Compound & Symmetry & Theory & Remark & Result \\
\hline
orthorhombic ScMg$_{4}$Zr & Pmmm, No. 47 & r2SCAN & - & plasma frequency 3.51 eV; root-mean-square Fermi velocity 3.54 ×10⁵ m/s; bulk resistivity × electron mean free path 15.4 ×10⁻¹⁶ Ω m²; minimum plasma frequency 2.64 eV; maximum plasma frequency 4.53 eV; resistivity–mean free path product along the best axis 9.48 ×10⁻¹⁶ Ω m² \\
monoclinic C$_{18}$H$_{24}$N$_{6}$NiS$_{4}$ & C2, No. 5 & r2SCAN + SOC & - & r²SCAN bandgap including SOC 1.56 eV \\
orthorhombic Mg$_{3}$RhGa$_{2}$ & Immm, No. 71 & r2SCAN & metallic, and in good metals electrons carry most of the heat & K/μ 2.63; longitudinal elastic wave velocity (v$_{l}$) 4.76 km s⁻¹; speed of sound (transverse waves) 2.39 km s⁻¹; average sound velocity 2.68 km s⁻¹; characteristic Debye temperature Θ 305 K; amorphous limit of the lattice thermal conductivity 0.78 W m-1 K-1 \\
MnRuRhGa & F-43m & r2SCAN & metallic, and in good metals electrons carry most of the heat & K/μ 1.87; longitudinal elastic wave velocity (v$_{l}$) 5.98 km s⁻¹; speed of sound (transverse waves) 3.34 km s⁻¹; average sound velocity 3.72 km s⁻¹; characteristic Debye temperature Θ 465 K; amorphous limit of the lattice thermal conductivity 1.2 W m-1 K-1 \\
HoPSe4 & P-1 & r2SCAN+rVV10 & - & m$_{e}$* at 9° from [110] 0.51 m₀; m$_{e}$* at 18° from [1$\bar{1}$0] 0.62 m₀; electron effective mass in a direction tilted 18 degrees from the perpendicular to the ab plane 2.3 m₀ \\
tetragonal Li$_{2}$PtP$_{2}$ & P4/mbm, No. 127 & r2SCAN & - & volume-normalised absorption cross-section of a small spherical particle in water over 400–700 nm 6.1 μm²/μm³; volume-normalised absorption cross-section of a small spherical particle in water over 700–1350 nm 12 μm²/μm³ \\
NaMgCuH4 & P21/m & r2SCAN shifted to the HSE06 gap & - & threshold energy for direct absorption of 1 per micrometer 4.01 eV; computed absorption onset relative to the band gap 0.37 eV; threshold energy for direct absorption of 10 per micrometer 4.44 eV; direct absorption coefficient at 589 nm 0.00 per μm; ideal solar conversion efficiency of a 0.5 micron thick PV cell without phonon-assisted absorption 0.0 % \\
Ba7H12Cl2 & P-6 & r2SCAN & - & convex hull distance ΔE$_{hull}$ 0.0 meV atom⁻¹; E$_{coh}$ 3.13 eV atom⁻¹; D$_{calc}$ 4.17 g/cm³ \\
cubic Ba$_{6}$Sn$_{2}$NF & Fm$\bar{3}$m, No. 225 & r2SCAN+rVV10 & - & distance between the nearest barium and nitrogen atoms 2.67 angstrom; distance between the nearest barium and fluorine atoms 2.83 angstrom; distance between the nearest barium and tin atoms 3.89 angstrom \\
tetragonal La$_{2}$AgAl$_{7}$ & P4mm, No. 99 & r2SCAN & - & imaginary part of the dielectric constant due to interband transitions at 3 eV 18; imaginary part of the dielectric constant due to interband transitions at 5 eV 6.7 \\
tetragonal YAg$_{5}$Cl$_{8}$ & I$\bar{4}$, No. 82 & r2SCAN & - & cell volume per atom 22.1 Å³ per atom \\
rhombohedral LaAgSe$_{2}$ & R$\bar{3}$m, No. 166 & r2SCAN+rVV10 & - & normalized first moment of the occupied Se 4p projected density of states about the VBM -2.15 eV \\